V_N near the interfaces of Si3N4 on polar-terminated Al0.25Ga0.75N, interface 2 between Al0.25Ga0.75N (N face, (000-1)) and amorphous Si3N4, 2.3 Å into the Si3N4, 3 Si nearest neighbours by DFT-HSE06 (remark: one site in one model; one charge is only metastable; the glass itself may hold the carrier; the defect moves or rebonds away from this site; not converged with the cell's size; this method missed its lab check; includes rebonding) => vertical level above valence band of Al0.25Ga0.75N (charge -3 to -2) 2.86 eV, relaxation energy after the vertical transition (charge -3 to -2) 1.20 eV, mass-weighted displacement ΔQ between the charge states (-2/-3) 2.8 amu^½ Å
V_O defect in the interface region of Al2O3 on Al0.25Ga0.75N(0001), interface 1 between Al0.25Ga0.75N (Ga face, (0001)) and amorphous Al2O3, 4.8 Å into the Al2O3, 3 Al nearest neighbours by DFT-HSE06 (remark: one site in one model; a nearby site is lower; a lower state of another sort isn't counted; not converged with the cell's size; a lower structure may be missing; this method missed its lab check; includes rebonding) => vertical level above valence band of Al0.25Ga0.75N (charge +1 to +2) 0.45 eV, relaxation energy after the vertical transition (charge +1 to +2) 1.93 eV, mass-weighted displacement ΔQ between the charge states (+2/+1) 19.5 amu^½ Å